Computed values

Q: What does Meep, on r²SCAN give for HfTa7Ge8As7Se (No. 99)?
A: The WGP ER (λ = 365 nm) is 58.4 dB and the wire-grid polarizer transmittance at 365 nm is 58 %.